Simulation summary

Within AM05, Ta$_{2}$PdAuAl$_{2}$ in C2/m is found to have a volume of 15.6 Å³/atom.
Within vdW-DF-cx, Sn3C5 in P-43m is found to have a volume of 13.0 Å³/atom.
Within SevenNet-0 (machine-learned potential), Cs$_{3}$TeO$_{4}$F in P$\bar{4}$3m is found to have a volume of 27.7 Å³/atom.
ordered HgTe$_{0.75}$Se$_{0.25}$ in P$\bar{4}$3m was studied in Stillinger-Weber (force field), where its volume equals 32.2 Å³/atom.